Computed values

r²SCAN+D3(BJ)-ATM gives Si_{Ge} (site 2 of 7) in Sn5Ge7 (space group Cm) (doped with 7.14% silicon) a N(E) within ~0.4 eV of EF of 0.065 states/eV per atom.
DFT-r2SCAN predicts that Cr5MgSe8 (space group F-43m) (remark: doubtful: the average over energy may be far from the value at the Fermi level itself, and can even change the other way) has a N(E) within ~0.4 eV of EF of 0.275 states/eV per atom.